DFT results

clean (100) surface of MgO, N atom (bonded to 2 C and Si, and to Mg of the surface) of intact adsorbed SiH3(NMe2), adsorbed at a surface density of 0.71 × 10¹⁴ per cm² by r2SCAN on r2SCAN+rVV10 geometries => N Bader charge (ground state) -1.53 e, Bader charge of N with the core hole (hole charge included) -1.33 e, Bader electrons gained by the adsorbate upon core-hole creation (overestimates the charge transfer) 0.15
germanium (001) (clean, 2x1 reconstruction), band of the Ge-P stretch of PH2 bonded to Ge (one mode per cell) at the reacting site after the step PH3(g) → PH2* + H* (at the two atoms of one dimer (bare Ge and bare Ge)), cell area 2.6 nm² by rev-vdW-DF2 (remark: the product may have lower forms) => harm. freq. 322 cm^-1
bare TiN(100), reaction W(NtBu)2(NMe2)2 → W(NtBu)2(NMe2)* + NMe2* (dissociative adsorption), 1.16 nm² cell by r2SCAN+rVV10 (remark: crowded by its periodic images) => Bader atomic charge Q(Ti) of the reacting atom in the transition-state structure 1.90 e, Bader atomic charge Q(W) of the reacting atom in the transition-state structure 1.88 e, Bader atomic charge Q(N) of the reacting atom in the transition-state structure -1.20 e
polar Pca2₁ phase of HfO2 with 6.25 cat.% Al and 6.25 cat.% V, stress-free, one SQS (Hf28Al2V2O64), homogeneous switching, polar layers become spacers and spacers become polar by PBEsol (remark: not checked against measurements) => ferroelectric switching barrier 21.5 meV per formula unit, total energy change on polarization reversal with the dopant configuration frozen -8.3 meV per formula unit, half the switched polarization along c 38.1 μC cm⁻²
zinc-blende GaAs, H-S pair (H_i–S_As), charge 0, atom: As with 4 Ga at 2.42 to 2.46 Å, 2.9 Å from the defect by r2SCAN => net Bader charge on As in the ground state -0.67 e, shift in the QTAIM atomic charge of As from its value in the defect-free crystal 0.00 e
bare monoclinic ZrO2(001), etch step *ZrCl2 + HCl(g) → *ZrCl2-Cl + H (on 1 O), where Cl is shared with Zr (HCl splitting its H-Cl bond; once the site has reacted with 2 HCl), 1.07 nm² cell by r2SCAN+rVV10 (remark: the surface is metastable, as it has a lower form; charges from the smooth valence density) => Bader charge summed over all atoms from the incoming gas in the adsorbed-product configuration -0.02 e
2H-MoS2 [P6_3/mmc], H-Se pair (H_i–Se_S), 2H stacking, cell parameters taken from experiment, defect charge -1 by r2SCAN (remark: such values missed their lab check, which had only other elements) => initial-state Mo 3d BE shift vs. the perfect crystal (avg. of 2 atoms, 4.1 Å from defect center) -0.41 eV, initial-state S 2p BE shift vs. the perfect crystal (avg. of 2 atoms, 4.4 Å from defect center) -0.10 eV, defect-induced change in the 3d binding energy of one molybdenum atom 4.9 Å from the center of the defect (initial-state model, relative to the perfect crystal) -0.32 eV, defect-induced change in the 2p binding energy of one sulfur atom 5.6 Å from the center of the defect (initial-state model, relative to the perfect crystal) -0.38 eV, defect-induced change in the 3d binding energy of one molybdenum atom 5.7 Å from the center of the defect (initial-state model, relative to the perfect crystal) -0.90 eV, initial-state S 2p BE shift vs. the perfect crystal (avg. of 2 atoms, 5.8 Å from defect center) -0.39 eV
Mn2 cluster adsorbed on clean RuO2(110), lowest-energy structure found, unreacted with the surface by PBEsol (remark: the same calculation in r2SCAN+rVV10 missed its lab check; the slab's magnetism may be an artefact) => average adatom–adatom binding energy per atom of the cluster, isolated-adatom reference (positive = attractive) 0.11 eV, single-atom removal energy, referenced to an isolated adatom on the surface 0.22 eV, average binding energy per atom of the supported cluster, free-atom reference (positive = bound) 4.08 eV
Ge at the (10-12)[1-210] symmetric tilt grain boundary in hcp Ru, substituting for Ru 1.9 Å from the boundary plane, one solute atom per 0.69 nm² by r2SCAN (remark: this method missed its lab check) => segregation energy from substitutional solution in bulk ruthenium (negative when the solute is bound) -0.34 eV
bare GaP(110) slab, etch step *PH2 + *PH → *P + PH3(g) (PH3 forming from PH2 and a neighbouring PH; once the site has reacted with 3 HBr), 1.25 nm² surface cell by HSE06-D3(BJ)//r2SCAN+rVV10 (remark: not checked against measurements; a better way to the gas may need less; the product's form varies between like surfaces) => desorption energy E_des of the volatile product 1.20 eV
ferroelectric orthorhombic HfO2, Zr-Ti pair (ZrHf–TiHf), -2 charge state, S = 1, near-C1 symmetry by HSE06 (remark: the electron may be partly the host's own) => integrated spin density summed over all Hf sites 0.08 electrons, integrated spin density summed over all O sites 0.25 electrons, integrated spin density summed over all Ti sites 1.66 electrons, integrated spin density summed over all Zr sites 0.01 electrons
an extra Ag atom in hydrogenated amorphous carbon (a-C:H) with 36% H, charge +1, mean over cells by r2SCAN (remark: not checked against measurements; the glass is a bond-switching model) => E_m (10 Å, from lowest-energy site) 1.37 eV